DFT results

Crystal; Space group; Method; Remark; Result
In8SiGe3O4; C2; optB88-vdW; doubtful: it includes the strain energy of another functional's geometry; enthalpy of mixing ΔH_mix from the I-42d end members In2GeO and In2SiO 0.631 meV/atom
PtLaMg; P31m, no. 157; rev-vdW-DF2; -; electronic density of states near the Fermi level (within about 0.4 eV) 0.691 states/eV per atom